DFT results

1. wurtzite aluminum nitride (#186), Zr–vacancy defect pair (Zr$_{Al}$–v$_{Al}$), in its lowest form at each charge: r2SCAN (remark: not checked against measurements) algebraically smallest eigenvalue of P$_{ij}$, the elastic dipole tensor, in the 0 charge state (positive if the crystal expands) 3.5 eV, second-largest principal component of the elastic dipole tensor for charge state 0 (positive if the defect expands the lattice) 19.1 eV, maximum eigenvalue of the elastic dipole tensor P$_{ij}$ for q = 0 (positive = expansive) 19.3 eV
2. Sn_3 cluster on α-cristobalite SiO$_{2}$(101) with 4.9 single silanols per nm², lowest flat-lying form: r²SCAN+rVV10 (remark: the flat form isn't level) shortest Sn-Sn distance in the cluster 2.68 Å, shortest distance to a surface H atom 2.95 Å, cluster net charge from Bader analysis 0.15 e, total Hirshfeld spin moment of the cluster 0.1 Bohr magnetons, adhesion energy of the cluster to the support, without cluster relaxation energy (positive = attractive) 0.61 eV
3. single Ti atom on freestanding pristine monolayer 1T-PtSe$_{2}$: r²SCAN+rVV10 (remark: this method missed its lab check) E$_{ads}$ at the most favorable site, referenced to the isolated atom, positive for binding 5.60 eV, energy relative to bulk Ti at its deepest site -0.73 eV
4. freestanding Hf$_{0.5}$Zr$_{0.5}$O$_{2}$ membrane with (100) faces and 6 cation layers, derived from the centrosymmetric Pbcn polymorph, indexed on a 4.9 × 5.7 × 5.2 Å cell, Hf and Zr in alternate planes, at -1.5% biaxial strain, bare: one-shot HSE06 on r²SCAN+rVV10 orbitals and geometries (remark: this method missed its lab check; it may have no barrier to the lower form; only metastable; the k-mesh can miss a band edge) ionization energy from the bulk VBM at the surface with the higher vacuum level 9.10 eV, bulk-referenced ionization potential on the side with the lower vacuum level 8.66 eV
5. amorphous phase of Al$_{3}$O$_{3}$N, reaction Al-N + H2O → Al-OH + H-N of one molecule with one Al-N bond, at one 1.87 Å bond picked for a low transition state, with the attacked Al bonded to 2 O and 2 N, and the leaving N to 4 Al at angles of 82°, 110° and 156° to the bond: rev-vdW-DF2 on r²SCAN+rVV10 geometries (remark: barely checked against measurements; a learned potential made the glass; other bonds change too; probably about 0.2 eV too low, to judge by coupled cluster on molecules; the search is unsure in glasses with a metal) activation energy relative to the molecule's lowest-energy state next to the bond 0.48 eV
6. Si(001)-(2×1) with no spectator adsorbates around the reaction site, reaction Si2H5* → SiH2* + SiH3* (decomposition of an adsorbed fragment; the group's SiH3 moves to a surface Si atom that is three or more bonds from its site, and its Si atom bonds to a surface Si atom that is two bonds from its site) at the two atoms of one dimer (Si-Si2H5 and Si-H), 2.36 nm² cell: r²SCAN+rVV10 (remark: not checked against measurements; a state with two lone dangling bonds may have a lower, spin-polarized form; other bonds change too) energy of reaction -0.74 eV
7. ZnF2(110), reaction Zn* + 2 F* + HCOOH(g) → Zn vacancy + ZnF(HCOO)(g) + HF(g) at a top Zn atom (originally bonded to 5 F), 1.65 nm² cell: ωB97M-V//r²SCAN+rVV10 (remark: r2SCAN+rVV10 missed its lab check on which materials etch) overall reaction energy, normalised to the number of atoms removed 3.67 eV
8. decomposition of adsorbed Sc(C$_{2}$H$_{5}$)Cl$_{2}$ to adsorbed ScCl$_{2}$ and adsorbed C$_{2}$H$_{5}$ on Al/Sc-terminated Al$_{3}$Sc(111): optB88-vdW//rev-vdW-DF2 (remark: this method puts whole depositions too far uphill) reaction energy for separately adsorbed reactants and products 0.13 eV
9. reaction hfac* → CHC(CF3)O* + CF3CO* on Ir(211), hfac: hexafluoroacetylacetonate: RPBE//rev-vdW-DF2 forward barrier E$_{a}$,fwd, referenced to the adsorbed reactant 0.59 eV
10. gas-phase dissociation GeCl3(dmae) → GeCl3 + dmae, dmae: 2-dimethylaminoethoxo: r²SCAN-D4//ωB97X-D3(BJ) (remark: not checked against measurements) dissociation energy at 0 K 3.32 eV
11. Hf substituting for Zr at the 180° domain wall on (010) in ferroelectric orthorhombic (Pca2_1) Hf$_{0.5}$Zr$_{0.5}$O$_{2}$, with the tetragonal pattern reversed and the polar layers in register, which is locally Pbca, cations ordered in planes that alternate along c, charge 0, defect at (0.5, 0, 0.5) of the non-polar parent's cell, one defect per 53 Å² of wall: r²SCAN on r²SCAN+rVV10 geometries (remark: not checked against measurements) binding energy between defect and domain wall, E$_{b}$ > 0 for attraction 0.004 eV, magnitude of ΔE between the domains on either side of the wall 0.000 eV
12. gaseous RuBr2(CO)4⁻, doublet, in loosely held pieces, anion of: dibromotetracarbonylruthenium: ωB97X-D3(BJ) smallest Ru–Br separation 2.550 Å, smallest Ru–C separation 1.869 Å
13. gaseous AlMe2Cl(OH2): PBE0-D3(BJ) molecular dipole 4.08 D, HOMO energy, E$_{HOMO}$ -7.37 eV, calculated ΔE$_{HOMO}$-LUMO 6.36 eV, E$_{ZPVE}$ 257.4 kJ/mol, S°_298 402 J/(mol K), wavenumber of the strongest IR-active mode in the harmonic approximation 514 cm⁻¹
14. a-In–Ga–Zn–O with cation ratio In:Ga:Zn = 2:1:2, O atom (bonded to 2 In and 1 Zn at 1.90 to 2.22 Å), defect-free, quenched sample 4: r2SCAN (remark: such values missed their lab check; a learned potential made the glass; the sign means little, as η is near 1) ¹⁷O QCC (C_Q) 5.50 MHz, asymmetry η$_{Q}$ of the quadrupole coupling tensor 0.97
15. a-Ga-Zn-O (cation ratio Ga:Zn = 5:1), Zn atom (neighbours O at 1.86, 1.89 and 1.91 Å; nearest metal Zn at 2.89 Å; 1.98 Å from the defect) at an O vacancy (charge +1; the missing O was bonded to 2 Ga and 2 Zn; nearest metals Ga at 1.8 Å, Zn at 2.0 Å, Zn at 2.2 Å, Ga at 2.3 Å and Ga at 3.2 Å): r2SCAN (remark: a learned potential made the glass; this form is never the stable one in HSE06) l = 0 component of the spin population in the atom's PAW augmentation sphere 0.004 electrons, p-projected spin density integrated over the atomic PAW sphere 0.017 electrons, local d spin magnetization in the PAW sphere 0.016 electrons
16. gaseous ZrOI⁺, singlet, cation of: iodooxozirconium: ωB97X-D3(BJ) zero-point energy 0.095 eV
17. gaseous RuCpCl(CO)2, name: dicarbonylchloro(cyclopentadienyl)ruthenium: ωB97X-D3(BJ) shortest central atom–ligand distance d(Ru–C) 1.888 Å, longest Ru–C distance from the central atom to a ligand 2.247 Å, ruthenium–chlorine distance 2.368 Å, θ_C-Ru-C 92 deg, C–Ru–Cl interatomic angle 89 deg, C–Ru–Cp(centroid) angle 127 deg
18. the gas-phase reaction AsMe2(NEtMe) → AsMe2 + NEtMe: a collision-limit estimate on r²SCAN-D4//PBE0-D3(BJ) (remark: not checked against measurements) log10 of the upper-bound first-order rate constant (s⁻¹) in the high-pressure limit at 200 °C -3.1, log10 of the upper-bound first-order rate constant (s⁻¹) in the high-pressure limit at 300 °C 0.8, log10 of the upper-bound first-order rate constant (s⁻¹) in the high-pressure limit at 400 °C 3.6
19. amorphous In-Ga-Zn oxide (In:Ga:Zn = 2:2:1), O atom (bonded to 3 In and 1 Zn; 2.64 Å from the defect) at interstitial H (charge -1; as H on metal; nearest metals Zn at 1.6 Å, In at 2.1 Å, Ga at 2.7 Å, In at 2.8 Å and In at 3.3 Å): HSE06 on r²SCAN geometries (remark: such values missed their lab check; a learned potential made the glass; usually not the lowest form at this charge; includes a lasting rearrangement of the glass) ¹⁷O QCC (C_Q) -2.75 MHz
20. aqueous cleavage of the Ti-N bond of Ti(OOH)(OH)2-NHTi(OH)3 (a cluster model of titanium nitride in peroxide) by H3PO4, 3 further explicit waters, etchant at 1 mol/L, a path on which the metal first binds the new group: ωB97M-V/C-PCM//B3LYP-D4 (remark: this method missed its lab check; in ωB97M-V/SMD it lies below a neighboring minimum, so is no barrier from that side; includes the metal's uptake of water; the metal may hold too few waters; forms with a further bridge, which can be much lower, were left out) G$_{rel}$ of the 2nd TS (H transfer, 25 °C, reference: reactants at infinite separation) 30.1 kJ/mol
21. CNH$_{2}$* -> CNH* + H* on PtSi(011) with Si termination, in the b < a < c setting: rev-vdW-DF2 (remark: not checked against measurements; the surface itself rearranges) reaction energy for separately adsorbed reactants and products 0.05 eV
22. platinum dialuminide (#225), missing Al atom: LAK + defect scattering theory (remark: not checked against measurements; spin-orbit coupling would change it; may not be converged with the cell's size) residual resistivity increase per at.% of defects, dilute limit 6.87 μΩ cm per at.%
23. gas-phase reaction Hf(N(CH3)2)4 → Hf(CH3NCH2)(N(CH3)2)2 + HN(CH3)2: transition-state theory on ωB97M-V//PBE0-D3(BJ) with Lindemann falloff (remark: this method missed its lab check on main-group rates; the saddle lies below the separated products) log k upper limit (base 10, k in s⁻¹) at 300 °C and 100 Pa N$_{2}$ -3.8
24. electron-impact ion-pair formation from gas-phase GaH(NH$_{2}$) yielding GaH⁺ and NH$_{2}$⁻: CCSD(T)//ωB97X-D3(BJ) (remark: not checked against measurements) thermochemical threshold E$_{th}$(0 K) 9.94 eV
25. clean Si(001)-(2×1) under +1.5% biaxial strain, reaction P (adatom) + Si (top layer) → P (top layer) + Si (adatom) (an adatom's exchange into the top layer), 2.44 nm² cell: r²SCAN+rVV10 (remark: a bare dimer is flat rather than buckled in some state; on this stretched face a flat dimer may be lower) zero-point vibrational energy correction to the barrier height -0.02 eV, ΔE$_{ZPE}$ of the reaction -0.01 eV
26. the reaction Mo(CH3C(CH2)(CH3)N)* → Mo* + CH3C(CH2)(CH3)N* on Si-terminated tetragonal MoSi2(112): r²SCAN+rVV10//rev-vdW-DF2 (remark: the same calculation in rev-vdW-DF2 missed its lab check; no saddle, and the path may rise further) barrier along the proposed path, relative to the adsorbed reactant 0.69 eV
27. BaAg5 (P6/mmm): r²SCAN + SOC (remark: not checked against measurements) electron-phonon coupling constant λ 0.598, transport electron-phonon coupling constant λ$_{tr}$ along a 0.662, transport EPC constant λ$_{tr}$ (c axis) 0.700, ω$_{ln}$ (log-averaged phonon frequency) 7.43 meV
28. a-In–Ga–Zn–O with cation ratio In:Ga:Zn = 1:1:4, Zn atom (bonded to 4 O; 2.47 Å from the defect) at interstitial H (charge -1; as a hydroxyl; nearest metals Zn at 2.5 Å, In at 2.5 Å, Zn at 2.6 Å, Zn at 2.6 Å and In at 2.7 Å): r2SCAN (remark: not checked against measurements; a learned potential made the glass; it may ionize in a larger cell; metals trap two of the electrons, and in HSE06 such forms are almost never as stable as charge +1; includes a lasting rearrangement of the glass; without the cell's charged background, about 0.2 eV higher per unit of positive charge; with the core hole its sign may differ) initial-state contribution to the Zn 1s binding energy shift from the average over Zn atoms in the defect-free film 0.58 eV, initial-state contribution to the Zn 1s binding energy shift, referenced to the same atom with no defect present 0.23 eV
29. β-gallium(III) oxide (#12), N interstitial, net spin 1 μB at charge 0 and 0 μB at charge -1, in a metastable form at charge -1: HSE06 (remark: such barriers missed their lab check, and real ones can be far lower) classical electron trapping barrier from configuration-coordinate potential energy curves, defect charge 0 before capture 0.18 eV, Marcus-theory energy barrier to electron capture, initial charge 0 0.16 eV
30. dissociative electron capture by gaseous ZrCl$_{3}$(O$_{2}$CH) to give ZrCl$_{2}$(O$_{2}$CH) + Cl⁻: PBE0-D3(BJ)//ωB97X-D3(BJ) (remark: not checked against measurements) thermochemical threshold E$_{th}$(0 K) 1.13 eV
31. N in place of one Al atom 4.7 Å below the Al-terminated θ-CuAl2(001) surface, N relaxes off the site: rev-vdW-DF2 (remark: metastable, as a structure with a displaced host atom lies lower) z(N) − z(top atoms of clean surface) -6.10 Å, distance of N from the ideal lattice position 1.70 Å, distance from the nitrogen atom to its nearest aluminum neighbor 1.89 Å, Bader charge on N -2.35 e, maximum host-atom displacement Δr$_{max}$ 0.81 Å
32. short-circuited Rh(111)/ZrO$_{2}$(001)/Rh(111) capacitor with a polar Pca2_1 film, 8 cation planes thick, fcc Rh strained to fit the film, abrupt single-domain model, polarization counted from cubic fluorite: LDA on r²SCAN+rVV10 geometries (remark: the same calculation in HSE06 missed its lab check) E$_{C}$ − E$_{F}$ at the interface that the polarisation points away from 1.73 eV, Φ$_{n}$ (P pointing toward the interface) 2.06 eV, hole SBH at the interface on the tail side of the polarization vector 2.08 eV, E$_{F}$ − E$_{V}$ at the interface that the polarisation points towards 1.75 eV